Computed values

Formula	Symmetry	Method	Result
Yb2S3	Ia-3	r2SCAN+rVV10	density of states at the Fermi energy 0.36 per eV per atom
BaBr6InNp	P-31c, No. 163	r2SCAN+U	distance to the convex hull 71 meV atom⁻¹; calculated density 4.32 g/cm³
SrMg2Si2	I4/mmm	DFT (r2SCAN)	absolute value of eQV_zz/h at the magnesium nucleus 1.70 MHz; max. NQR freq. (Mg) 0.509 MHz; electric field gradient V_zz at Si 3.21 ×10²¹ V/m²; η_Q(Si) 0.00
AsBaCaH	P63mc, No. 186	r2SCAN+rVV10	distance between the nearest calcium and hydrogen atoms 2.28 angstrom; distance between the nearest barium and hydrogen atoms 2.85 angstrom; distance between the nearest calcium and arsenic atoms 2.87 angstrom
MgSb2O2(PO4)2	P1	r2SCAN shifted to the HSE06 gap	refractive index at 589 nm for light polarized at 34° to b 1.76; refractive index n at 40° from [100] (λ = 589 nm) 1.77; 589 nm refractive index for polarization 4° off the c-axis 1.88
Rb2KHoF6	P21/c	DFT (r2SCAN)	distance between the nearest holmium and fluorine atoms 2.16 angstrom; distance between the nearest potassium and fluorine atoms 2.59 angstrom; distance between the nearest rubidium and fluorine atoms 2.80 angstrom
Au2Bi8Rh3	Cmmm, No. 65	r2SCAN+rVV10	hyperbolic spectral bandwidth Δ(ħω) 0.00 eV; mean imaginary part of the interband dielectric function from 800 to 2500 nm 42
CuTaS2	P63/mmc	hybrid DFT (HSE06)	calculated minimum direct band gap 1.25 eV; calculated band gap with SOC 0.14 eV; calculated minimum direct band gap with spin-orbit coupling 1.22 eV